Calculated properties

## orthorhombic Lu2NiIrAl4 [Amm2, orthorhombic], (010) plane strained biaxially by -1.5%
r2SCAN meta-GGA results
cell volume per atom: 17.2 Å³/atom

## rhombohedral Ag2Cu2Zn [R-3m, rhombohedral]
PET-OMat-S (machine-learned potential) results
cell volume per atom: 14.9 Å³/atom

## orthorhombic SrMgS2 [Pmmn, orthorhombic]
DFT-LDA results
cell volume per atom: 22.2 Å³/atom

## rhombohedral Ge4SiC5 [R3m, rhombohedral], under an applied pressure of 8 GPa
rev-vdW-DF2 results
cell volume per atom: 11.6 Å³/atom